[DFT-r2SCAN] Ga6AlBN4As4 [P1]: mixing enthalpy with respect to Cm Ga₃BN₂As₂ and Cm Ga₃AlN₂As₂ = 5.347 meV per atom